First-principles data

We ran PET-OMat-S+D3(BJ) (machine-learned potential) on monoclinic ZrIBr in #8 and found that its K0 is 28 GPa.
When a neutral missing Zr atom (5-fold site) in triclinic HfZr2Pd4As4 in #1 (33-atom supercell) is calculated with HSE06, the mean density of states in a window of roughly ±0.4 eV centred on EF is 0.281 states/eV per atom.
We ran HSE06 on a (100)-oriented surface of tetragonal PuOCl (plutonium oxide chloride) in #129 (3.9 Å thick) and found that its net magnetization is 1.67 μB/atom.
When a (101)-oriented surface of tetragonal La4YGa5 in #123 (7.2 Å thick) is calculated with HSE12s (remark: doubtful: it includes the strain energy of another functional's geometry), the specific surface energy is 1.07 J/m².
When I-site Cl in rhombohedral RbSr2O6I in #148 (1 out of 4) is calculated with DD-r2SCANH, the computed widest band gap in the vicinity of the Fermi level is 5.754 eV and the computed HOMO-LUMO energy gap ΔEHL is 5.754 eV.
We ran PBEsol on Ca-site Ba (14-fold site) in trigonal Ca2PdAu3In2 in #156 (1 out of 8) and found that its substitutional energy is 0.81 eV.
When Y-site Hf (site 1 of 2) in tetragonal YSi3 in #139 (dopant: Hf, 12.5%) is calculated with OFR2, the mean density of states in a window of roughly ±0.4 eV centred on EF is 0.371 states/eV per atom.
When V3Te2 in I4/mmm is calculated with HSE06+D3(BJ), the computed Eg is 0.00 eV.
We ran HSE06 on Pt substituting for Pd in YPd2Si2 in I4/mmm (10% Pt) and found that its mean density of states in a window of roughly ±0.4 eV centred on EF is 0.364 states/eV per atom.
We ran HSE03 on the (110) surface of HfNiGe in F-43m (10.2 Å film) (remark: doubtful) and found that its work function φ is 4.14 eV.
When a neutral missing Si atom (next to 1 Nb, 4 Si, 5 Ti and 2 Zr) in monoclinic ZrNbTi6Si8 in #10 (32-atom supercell) is calculated with r²SCAN, the mean density of states in a window of roughly ±0.4 eV centred on EF is 0.607 states/eV per atom.
When hexagonal Ti2Ge in #189 is calculated with optPBE-vdW, the mean density of states in a window of roughly ±0.2 eV centred on EF is 0.636 states/eV per atom.
When tetragonal Ta2NbCo2Cu in #139 is calculated with MACE-MPA-0 (machine-learned potential), the VRH shear modulus G is 50.46 GPa, the polycrystalline Young's modulus (Hill) is 138.2 GPa, the maximum zone-centre vibrational frequency of the computational cell is 199.3 cm^-1, the alloy formation enthalpy from the P4/mmm parent compounds Ta3Co2Cu and Nb3Co2Cu is -14.16 meV/atom, the Poisson's ratio (Hill) is 0.369 and the longitudinal sound velocity vl (polycrystalline) is 4.472 km s⁻¹.
We ran r2SCAN0 on a neutral Cu interstitial defect in rhombohedral Y3RuO6 in #148 (40-atom supercell) and found that its M_tot per cell is 3 Bohr magnetons and its maximum local spin moment is 1.708 Bohr magnetons.
We ran MACE-MPA-0 (machine-learned potential) on SnGe in F-43m and found that its cell volume per atom is 28.5 Å^3/atom.
We ran PBEsol on a (100)-oriented surface of tetragonal Cu8Ge in #139 (7.6 Å thick) and found that its mean density of states in a window of roughly ±0.2 eV centred on EF is 0.358 states/eV per atom.
We ran HISS on the (10-10) surface of HfZr2Ru3 in P-3m1 (3.9 Å film) and found that its mean density of states in a window of roughly ±0.2 eV centred on EF is 0.613 states/eV per atom.
When a (110) surface slab of ScPd (thickness ≈ 9 Å, Hf substituted for the outermost Sc) is calculated with PBEsol, the work function φ is 3.23 eV.
We ran HSE06 on the (100) surface of Rb2AgAuH6 in I4/mmm (5.8 Å film) and found that its specific surface energy is 0.14 J/m².
We ran PET-MAD-S 1.6 (machine-learned potential) on Si-site Ga in orthorhombic Ir2Si in #62 (1 out of 8) and found that its substitutional energy is 0.77 eV.
When a (110)-oriented surface of tetragonal IrCoPtAl in #99 (5.9 Å thick) is calculated with HISS, the work function φ is 4.82 eV.
When monoclinic Sc6SiS5 in #12 is calculated with HSE06, the mean density of states in a window of roughly ±0.4 eV centred on EF is 0.352 states/eV per atom.
We ran r²SCAN on a neutral Se antisite on the Ni site in trigonal MnNiSe2 in #164 (36-atom cell, chemical potentials of the pure elements) (remark: doubtful: the cell may not be fully relaxed) and found that its ΔEf is 2.45 eV.
When orthorhombic Ti10Ge3Si3 in #38 is calculated with r²SCAN, the cell parameter a is 5.156 Å, the lattice parameter b is 12.98 Å and the unit cell dimension c is 7.495 Å.
We ran MS1 on Zr-site Hf (8-fold site) in trigonal Zr5Ge3O in #162 (1 out of 30) (remark: doubtful: it includes the strain energy of another functional's geometry) and found that its substitutional energy is 0.16 eV.
We ran HISS on Sn-site Sb in orthorhombic Ag2La4HgSn in #47 (1 out of 4) and found that its mean density of states in a window of roughly ±0.4 eV centred on EF is 0.711 states/eV per atom.
When a neutral Ta vacancy (site 1 of 2) in TaWMoP3 in Pmm2 (48-atom cell) is calculated with HSE06, the mean density of states in a window of roughly ±0.4 eV centred on EF is 0.284 states/eV per atom.
When a neutral missing Se atom in tetragonal SnGeSe4 in #112 (24-atom cell, chemical potentials of the pure elements) is calculated with HSE06, the ΔEf is 1.56 eV.
When trigonal Ag2Cu5Al5 in #156 is calculated with PET-OMat-S (machine-learned potential), the elastic modulus C44 is 25.80 GPa and the Poisson's ratio (Hill) is 0.369.
We ran SOGGA on Al-site Ti in cubic V3Al in #223 (1 out of 8) and found that its mean density of states in a window of roughly ±0.4 eV centred on EF is 1.391 states/eV per atom and its maximum local spin moment is 0.000 Bohr magnetons.
When a (100)-oriented surface of tetragonal Mg3SnSe4 in #121 (15.4 Å thick) is calculated with PET-MAD-S 1.6 (machine-learned potential), the specific surface energy is 0.77 J/m².
When a neutral Mo antisite on the Ge site (site 3 of 3) in tetragonal Mo4Ge3Si5 in #99 (48-atom cell, chemical potentials of the pure elements) is calculated with PBEsol, the ΔEf is 2.69 eV.